First-principles data

Crystal & Symmetry & Theory & Real dielectric function ε$_{1}$(633 nm) & Imaginary part of the dielectric constant at a wavelength of 633 nm \\
\hline
HfRhPt & P63/mmc & r2SCAN & 15 & 25 \\
Zr$_{2}$NiAs & Amm2, #38 & r2SCAN & 6.8 & 23 \\
MoRh$_{6}$Zn$_{5}$ & Cmmm, #65 & r2SCAN & 5.3 & 33 \\
Tm3Ir & Pnma & r2SCAN & -0.17 & 18 \\
BaLaRh$_{4}$ & F$\bar{4}$3m, #216 & r2SCAN & -11 & 20 \\
Ca$_{4}$LaSe$_{5}$ & I4/mmm, #139 & r²SCAN+rVV10 & 3.7 & 1.0 \\
Sc$_{5}$Ti & Cmmm, #65 & r2SCAN & 2.1 & 13 \\
CaCu$_{4}$Ag & F$\bar{4}$3m, #216 & r2SCAN & -7.5 & 12 \\
La$_{2}$InSi$_{2}$ & Pbam, #55 & r2SCAN & 2.7 & 25 \\
Zr$_{4}$NbTe$_{4}$ & I4/m, #87 & r2SCAN & -2.0 & 14 \\
BaMo$_{6}$Se$_{8}$ & R$\bar{3}$, #148 & r2SCAN & 14 & 4.7 \\
CaSc$_{2}$Mg & P4mm, #99 & r2SCAN & -6.4 & 16 \\
PdAuBi$_{2}$ & P$\bar{3}$m1, #164 & r2SCAN & -14 & 18 \\
YScFe$_{4}$ & F$\bar{4}$3m, #216 & r2SCAN & -4.3 & 26 \\
Ta$_{4}$CoGe & P4/mcc, #124 & r2SCAN & 8.0 & 24 \\
alpha-thorium dicarbide & - & r2SCAN & -6.2 & 13 \\